compound	symmetry	case	functional	remark	defect formation energy [eV]
Bi2Sb2S3Te3	-	neutral Te vacancy (VTe) (6-fold site) in a sheet, relative to the pure elements, supercell of 20 atoms	PBEsol+D3(BJ)	-	1.3
Y8NSe3S3	R-3m	neutral Y interstitial, 30-atom cell, from the pure elements	r²SCAN	-	3.1
monoclinic Mg4SnSiO8	C2/m, #12	neutral antisite Si on the Mg sublattice (SiMg) (4-fold site), relative to the pure elements, supercell of 28 atoms	SCAN	doubtful: it includes the strain energy of another functional's geometry	4.7
β-TeI	C2/m	neutral I-on-Te antisite (3-fold site), 24-atom cell, I-rich	r2SCAN+D3(BJ)	-	0.4
hexagonal La2CuZnSi2	P-6m2, #187	neutral antisite Si on the Cu sublattice (SiCu), relative to the pure elements, supercell of 24 atoms	optB88-vdW	doubtful: it includes the strain energy of another functional's geometry	-0.9
hexagonal HfZrCS	P-6m2, #187	neutral C interstitial (C(i)), relative to the pure elements, supercell of 32 atoms	MS-PBEl	doubtful: it includes the strain energy of another functional's geometry	3.1
Mg2Ir3Zn6	C2/m	neutral Ir vacancy (next to 1 Ir, 3 Mg and 8 Zn), 33-atom cell, from the pure elements	PBEsol	-	1.1
monoclinic Hf3S2Se3Te	Cm, #8	neutral antisite Te on the Se sublattice (TeSe) (site 1 of 3), relative to the pure elements, supercell of 27 atoms	optB88-vdW	doubtful: it includes the strain energy of another functional's geometry	0.9